Computed values

[SCAN] Cu2 Ga1 In1 Pt4 (space group I4/mmm) (remark: doubtful: it includes the strain energy of another functional's geometry): formation energy referenced to the P4/mmm phases of Pt2CuGa and Pt2CuIn = 25.67 meV atom⁻¹